Calculated properties

Compound, Symmetry, Case, Functional, Volume [Å³ per atom]
ordered SnS1.25Se0.75, "Pm, monoclinic", Pm atomic arrangement with 33% mixed pairs, r²SCAN+D3(BJ), 24